Mo3Al (space group Pm-3n) / PBEsol on rescaled r2SCAN geometries / bulk density of states at the Fermi level: 0.406 states/(eV atom)
tantalum monoarsenide (space group I41md) / PBEsol on rescaled r2SCAN geometries / bulk density of states at the Fermi level: 0.0327 states/(eV atom)
wolfram (space group Im-3m) / PBEsol + non-self-consistent spin-orbit coupling on rescaled r2SCAN geometries / bulk density of states at the Fermi level: 0.411 states/(eV atom)
rhodium aluminide (space group Pm-3m) / RPBE on rescaled r2SCAN geometries / bulk density of states at the Fermi level: 0.254 states/(eV atom)
NbAs (space group I41md) / PBEsol on rescaled r2SCAN geometries / bulk density of states at the Fermi level: 0.0493 states/(eV atom)
niobium metal (space group Im-3m) / PBEsol + non-self-consistent spin-orbit coupling on rescaled r2SCAN geometries / bulk density of states at the Fermi level: 1.45 states/(eV atom)
rhodium monosilicide (space group Pnma) / RPBE on rescaled r2SCAN geometries / bulk density of states at the Fermi level: 0.300 states/(eV atom)
niobium disilicide (space group P6222) / PBEsol on rescaled r2SCAN geometries / bulk density of states at the Fermi level: 0.353 states/(eV atom)
dipalladium silicide (space group P-62m) / PBEsol on rescaled r2SCAN geometries / bulk density of states at the Fermi level: 0.198 states/(eV atom)
scandium trialuminide (space group Pm-3m) / RPBE on rescaled r2SCAN geometries / bulk density of states at the Fermi level: 0.328 states/(eV atom)
metallic rhodium (space group Fm-3m) / r²SCAN / bulk density of states at the Fermi level: 1.23 states/(eV atom)
Ru2Si (space group Pnma) / r²SCAN / bulk density of states at the Fermi level: 0.721 states/(eV atom)